Computed values

* LiAg2TaSe4 (space group P-42m): GGA-PBEsol V/N 28.7 Å^3/atom
* AsGaO3 (space group P4mm, tetragonal): HSE06+D3 V/N 11.5 Å^3/atom
* V2GaB (space group P6_3/mmc, hexagonal): GGA-PBEsol C33 293.7 GPa, C44 147.1 GPa, Hill-averaged Poisson ratio 0.235, longitudinal sound speed in the polycrystalline material 7.134 km/s, vt (polycrystal) 4.198 km/s, Debye temperature ΘD from the average sound velocity 602.5 K
* NpSi3 (space group P4/mmm): PET-OMat-S (machine-learned potential) V/N 16.1 Å^3/atom